{"formula": "Ti2S", "sg": "P63/mmc, no. 194", "xc": "r2SCAN", "density of states within about 0.2 eV of the Fermi level [states/eV per atom]": 0.656}
{"formula": "Tl2ICl", "sg": "Amm2, no. 38", "xc": "LDA", "formation energy [eV per atom]": -1.10}
{"formula": "RuNiCu2Al4", "sg": "Pmmm, no. 47", "xc": "WC", "remark": "doubtful: it includes the strain energy of another functional's geometry", "formation energy [eV per atom]": -0.47}
{"formula": "Ni2Sn3", "sg": "P63/mmc, no. 194", "xc": "rMS-RPBEl", "calculated band gap [eV]": 0.00}
{"formula": "Cu6TaVTe8", "sg": "P-4m2", "xc": "v2-sregTM", "mean electron effective mass [electron masses]": 1.30}
{"formula": "SnTi3C2Ge2", "sg": "Pmm2, no. 25", "xc": "SevenNet-0 (machine-learned potential)", "remark": "doubtful: it relaxed to a cell whose proportions differ from the given one's by over 8%", "volume [Å³ per atom]": 18.6}
{"formula": "Mo2S2SeTe", "sg": "P3m1", "xc": "optB88-vdW", "remark": "without LO-TO splitting", "highest zone-center phonon frequency [cm⁻¹]": 364}
{"formula": "InGaY4N6", "sg": "Cm", "xc": "AM05", "calculated smallest direct gap [eV]": 1.107}